Calculated properties

monoclinic ZrO₂(-111) hydroxylated to 4.5 bridged OH groups/nm², O atom (bonded to C, and to Zr of the surface; accepting an H bond from O) of intact adsorbed acetylacetone (enol), θ = 0.75 nm⁻² / PBEsol ΔSCF on r2SCAN+rVV10 geometries (remark: its lab check passed, but had no case like this; at best metastable, as a reacted form is lower; a bond of the surface opens) / O 1s XPS binding energy referred to the vacuum level of the surface before adsorption and calibrated to a single measured peak 536.06 eV / EB(O 1s) − EB(substrate O 1s) 1.23 eV
CH₃/Al₃Ta(110) adlayer system with Al termination, A = 1.4 nm² / RPBE//rev-vdW-DF2 (remark: not checked against measurements; the surface itself rearranges; at best metastable in rev-vdW-DF2) / E_ads per adsorbate at 10.0 nm⁻² (average, negative = bound) -1.10 eV
a shorted capacitor of tetragonal (P4mm) PbZr0.5Ti0.5O3 (001) between MoO2-ended SrMoO3(001) electrodes, 17 cation planes thick, ending in PbO, ordered alloy, cubic perovskite SrMoO3 strained to fit the film, abrupt single-domain model / spin-polarized r2SCAN+rVV10 on geometries relaxed without spin (remark: the same calculation in r2SCAN+rVV10 missed its lab check; sensitive to spin; carriers spilled into the film in r2SCAN+rVV10, so barriers and fields reflect a pinned band edge, not the interface; includes any change in the interface's bonding) / change in the interfacial barrier EC − EF on ferroelectric switching (P away from minus toward the electrode) 1.41 eV
N DB with two Si back bonds near the Si₃N₄/Al₀.₂₅Ga₀.₇₅N interfaces on the polar faces, 3.3 Å into the amorphous Si3N4 from interface 2, the N face, (000-1), of Al0.25Ga0.75N against Si3N4, total charge +1, reaction: N-H + H on an anion → bare N + H2 / HSE (remark: one path at one site in one model; the bonds that change differ from those named; an end point may not be fully relaxed; not checked against measurements) / EIS relative to isolated DB⁰ + H₂(g) + h⁺ at the Al₀.₂₅Ga₀.₇₅N VBM -5.63 eV
5L-WSe₂ in the AbA/BaB/AbA/BaB/AbA configuration, stacking listed bottom to top, anions in uppercase / LDA (remark: not checked against measurements) / valence band maximum with respect to the top-surface vacuum level -5.071 eV / conduction band minimum relative to the top vacuum level -4.133 eV
monoclinic HfO₂ (#14), interstitial Li, charge 0, spin 1/2, about C1 symmetry, nucleus: Hf with 7 O at 2.05 to 2.26 Å and 1 Li at 2.43 Å, with the most spin / PBEsol on HSE06 geometries (remark: this charge is never the stable one) / integrated spin magnetization in the atom's Voronoi volume 0.233 electrons
clean Mo(110), MoO2Br2 adsorbed on a full inhibitor layer of acetylacetone (enol) (bound by Hacac → C5H7O2* + ½ H2; 3.3 per nm²), at a gas pressure of 10 Pa, in a 1.54 nm² simulation cell / transition-state theory on optB88-vdW//r2SCAN+rVV10 (remark: not checked against measurements; it binds more strongly between the inhibitors; rates may be too high at low temperature; the adsorbed precursor is ionized, so this holds only at about one per cell; with estimated vibrations) / common logarithm of the fraction of sites occupied by the intact molecule at equilibrium at 400 °C, disregarding reactions -7.4
bare (100) face of TiN, reaction SiMe3(OMe) → C4H11OSi* + H* (by C-H scission, with the H going to the surface's N; SiMe3(OMe) = methoxytrimethylsilane), supercell area of 1.16 nm² / rev-vdW-DF2//r2SCAN+rVV10 (remark: not checked against measurements) / reaction energy to the adsorbed products, relative to the separated reactants -0.01 eV